Simulation summary

| Formula | Space group | Theory | Result |
|---|---|---|---|
| xanthiosite (nickel orthoarsenate) | - | r²SCAN+U | occupation n_3d per Ni atom 8.2; occupied Ni 3d band centre relative to the VBM -2.37 eV; occupation n_4s per As atom 0.6; occupied As 4s band centre relative to the VBM -9.09 eV; occupation n_4p per As atom 1.2; occupied As 4p band centre relative to the VBM -5.28 eV |
| lanthanum zinc tin germanide (La₂Zn₄SnGe₃) | P4̄m2, No. 115 | r²SCAN | occupation n_5s per Sn atom 1.5; Sn 5s-band center vs. EF (occupied states) -8.00 eV; occupation n_5p per Sn atom 3.1; Sn 5p-band center vs. EF (occupied states) -3.65 eV; occupation n_4s per Ge atom 1.6; Ge 4s-band center vs. EF (occupied states) -9.13 eV |
| Cr₂O₈SbZr | Cmmm, No. 65 | r²SCAN+U | occupation n_5p per Sb atom 1.0; Sb 5p-band center vs. EF (occupied states) -5.72 eV; occupation n_2p per O atom 5.0; O 2p-band center vs. EF (occupied states) -3.37 eV |
| potassium gold oxide (K₃AuO₂) | P4₂/mnm, No. 136 | r²SCAN | occupation n_3p per K atom 5.9; occupied K 3p band centre relative to the VBM -13.64 eV; occupation n_5d per Au atom 9.4; occupied Au 5d band centre relative to the VBM -3.24 eV; occupation n_2p per O atom 5.2; occupied O 2p band centre relative to the VBM -1.75 eV |
| AsCCs₂MnO₇ | P2₁/m, No. 11 | r²SCAN+U | occupation n_5p per Cs atom 6.0; occupied Cs 5p band centre relative to the VBM -6.22 eV; occupation n_3d per Mn atom 4.9; occupied Mn 3d band centre relative to the VBM -3.16 eV; occupation n_2p per C atom 1.4; occupied C 2p band centre relative to the VBM -6.32 eV |
| scandium bismuth telluride (Sc₄Bi₃Te) | Cmmm, No. 65 | r²SCAN+rVV10 | occupation n_5s per Te atom 1.7; Te 5s-band center vs. EF (occupied states) -12.71 eV; occupation n_5p per Te atom 4.7; Te 5p-band center vs. EF (occupied states) -4.39 eV |
| YSc2MgIn4 | R-3m | r²SCAN | occupation n_4d per Y atom 2.3; Y 4d-band center vs. EF (occupied states) -2.09 eV; occupation n_3d per Sc atom 1.8; Sc 3d-band center vs. EF (occupied states) -1.74 eV; occupation n_5s per In atom 1.3; In 5s-band center vs. EF (occupied states) -5.91 eV |
| magnesium titanium oxide (MgTi₃O₆) | R3̄, No. 148 | r²SCAN+U | occupation n_3d per Ti atom 2.0; occupied Ti 3d band centre relative to the VBM -4.38 eV; occupation n_2p per O atom 5.1; occupied O 2p band centre relative to the VBM -5.00 eV |
| MgAu2 | Cmcm | r²SCAN | occupation n_5d per Au atom 9.8; Au 5d-band center vs. EF (occupied states) -4.63 eV |
| C₆H₁₂F₆O₈S₄Sr | C2/c, No. 15 | r²SCAN+rVV10 | occupation n_3p per S atom 2.0; occupied S 3p band centre relative to the VBM -4.75 eV; occupation n_2p per F atom 5.1; occupied F 2p band centre relative to the VBM -5.94 eV |
| Ta2GeC | R3m | r²SCAN | occupation n_2p per C atom 3.3; C 2p-band center vs. EF (occupied states) -5.40 eV |
| calcium yttrium silver germanide (CaYAgGe) | F4̄3m, No. 216 | r²SCAN | occupation n_4d per Y atom 2.2; Y 4d-band center vs. EF (occupied states) -2.55 eV; occupation n_4d per Ag atom 9.8; Ag 4d-band center vs. EF (occupied states) -5.55 eV; occupation n_4s per Ge atom 1.6; Ge 4s-band center vs. EF (occupied states) -8.70 eV |